Calculated properties

We ran rVV10 on TaNbSn2S4Se4 (space group P-1) (remark: doubtful: the cell and its end members may not have kept one structure) and found that its energy of mixing from NbSnS2Se2 and TaSnS2Se2 in the C2/m structure is -0.817 meV/atom.